Calculated properties

DFT-r2SCAN predicts that the v_{Al}⁰ defect in Al₂B₂Co₅Ga [P4/mbm] (Al-rich) (remark: ends as Ga on Al's site beside a vacancy of Ga) has a formation energy of 3.03 eV.
DFT-r2SCAN gives the v_{Ti}⁰ defect in Pd₅Ti₃ [P4/mmm] (site 2h at 0.5 0.5 0.36, Ti-rich) (remark: ends as Pd on Ti's site beside a vacancy of Pd) a formation energy of 1.75 eV.
DFT-r2SCAN gives the v_{Ir}⁰ defect in Ir₃O₁₂Sr₅ [P6̄2m] (Ir-rich) (remark: ends as Sr on Ir's site, 4.1 Å from a vacancy of Sr) a formation energy of 3.23 eV.
DFT-r2SCAN gives a neutral Mn vacancy in ZnMn2S4 [Fd-3m] (Mn-rich) (remark: ends as Zn on Mn's site beside a vacancy of Zn) a formation energy of 3.08 eV.
DFT-r2SCAN gives the v_{S}⁰ defect in O₂₄P₆SSr₁₀ [P3̄] (S-rich) a formation energy of 4.60 eV.
DFT-r2SCAN gives the v_{Sn}⁰ defect in kiddcreekite Cu₆S₈SnW (Sn-rich) (remark: ends as Cu on Sn's site beside a vacancy of Cu) a formation energy of 2.80 eV.
DFT-r2SCAN predicts that the v_{Al}⁰ defect in L21 AlPd₂Sc (Al-rich) (remark: ends as Pd on Al's site beside a vacancy of Pd) has a formation energy of 1.73 eV.
DFT-r2SCAN gives the v_{Ir}⁰ defect in IrMg₃O₆ [R3̄] (site 3a at 0 0 0, Ir-rich) a formation energy of 9.01 eV.